First-principles data

## LiHf4S7 (space group R3m)
r²SCAN+rVV10, from the Fermi surface results
directionally averaged Drude plasma energy: 3.47 eV

## NiNb8PTe8 (space group Pba2)
r²SCAN+rVV10, from the Fermi surface results
directionally averaged Drude plasma energy: 1.82 eV

## LiTi3S4 (space group P-3m1)
r²SCAN, from the Fermi surface results
directionally averaged Drude plasma energy: 1.98 eV

## HfGeSi (space group Cmcm)
r²SCAN+rVV10, from the Fermi surface results
directionally averaged Drude plasma energy: 3.46 eV

## Sb2Te (space group P-3m1)
r²SCAN+D4, from the Fermi surface results
directionally averaged Drude plasma energy: 8.96 eV

## Ba2MgNbO6 (space group Fm-3m)
r²SCAN, from the Fermi surface results
directionally averaged Drude plasma energy: 1.83 eV

## CsCl-type ScCu
r²SCAN, from the Fermi surface results
directionally averaged Drude plasma energy: 5.60 eV

## Hf4CN3 (space group P-3m1)
r²SCAN, from the Fermi surface results
directionally averaged Drude plasma energy: 4.59 eV